Simulation summary

PrAuPb in P63/mmc by PBEsol => f → unoccupied band transition energy within Hubbard-I 4.1 eV
YbSbO4 in No. 13 by PBEsol => f → unoccupied band transition energy within Hubbard-I 7.1 eV
EuHfO6P in No. 42 by PBEsol => f → unoccupied band transition energy within Hubbard-I 8.5 eV
Nd2AlO3N in I4mm by PBEsol => f → unoccupied band transition energy within Hubbard-I 6.4 eV
TaTiEuO6 in No. 8 by PBEsol => f → unoccupied band transition energy within Hubbard-I 8.4 eV
Yb3O4Br in No. 63 by PBEsol => f → unoccupied band transition energy within Hubbard-I 7.6 eV
Zn3HgRh2U3 in No. 189 by PBEsol => f → unoccupied band transition energy within Hubbard-I 3.0 eV
ZrHf2UN4 in No. 166 by PBEsol => f → unoccupied band transition energy within Hubbard-I 3.4 eV